Calculated properties

DFT-PBEsol gives the Zr-Ta compound ZrTa (space group Cmmm) a transverse speed of sound in a polycrystal of 1.732 km/s and an elastic Debye temperature of 216.7 K. GW (G0W0 from PBE) predicts that sodium tantalum niobium oxide (Na2TaNbO6) (space group Fm-3m) has a computed smallest direct gap of 2.945 eV. rSCAN gives the Fe-Co-Pt compound Fe3Co2Pt (space group P-3m1) a density of states within about 0.2 eV of the Fermi level of 0.881 states/eV per atom, a spin polarisation near the Fermi level of -69.82 % and a largest spin moment on one atom of 3.124 μB. DFT-PBEsol gives lanthanum lutetium oxide (LaLuO3) (space group P-3m1) a volume of 14.3 Å³ per atom. BLYP gives yttrium scandium nitride (YSc2N3) (space group I4/mmm) (remark: doubtful: so small a gap may close between the k-points) a computed band gap of 0.09 eV. DFT (LDA) predicts that GeSiO4 (space group C2) (C2 order with 38% unlike pairs) (remark: doubtful: it includes the strain energy of another functional's geometry) has an energy relative to the C2 order with 75% unlike pairs of -7.358 meV/atom. vdW-DF-cx gives the Zr-Pd-Pb compound ZrPdPb2 (space group P4/nmm) a volume of 22.4 Å³ per atom. GW (G0W0 from PBE) predicts that CaF2 (space group Fm-3m) has a computed band gap of 10.32 eV. Experimentally, CaF2 (Fm-3m) has a band gap of 12.5 eV.